DFT results

At the PBEsol level, TaNbAsP (Imm2) (-3% biaxial strain in the (010) plane) shows a longest P–neighbour distance in the first coordination sphere of 2.533 Å and an out-of-plane strain ε⊥ for the (010) orientation of 3.028 %.